Simulation summary

| compound | symmetry | functional | result |
|---|---|---|---|
| Ni3Cu | P-6m2 | r2SCAN | real part of the dielectric function at 633 nm -17; imaginary permittivity ε″ at 633 nm 25 |
| C16H24MgN2O8 | P-1 | HSE06 | computed Eg^dir 4.76 eV; computed electronic band gap Eg with SOC included 4.72 eV |
| Cu5Au6Sb | P2/m | r2SCAN | plasma frequency ωp 5.62 eV; square root of the mean-square Fermi velocity 8.14 ×10⁵ m/s; bulk resistivity × electron mean free path 13.3 ×10⁻¹⁶ Ω m²; lowest Drude plasma frequency 5.41 eV; largest principal plasma frequency 5.84 eV; best-axis ρλ 12.7 ×10⁻¹⁶ Ω m² |
| LaTiPt2Al | I-4m2 | r2SCAN | average La Bader charge 1.60 e; average Ti Bader charge 1.41 e; average Pt Bader charge -2.37 e; average Al Bader charge 1.72 e |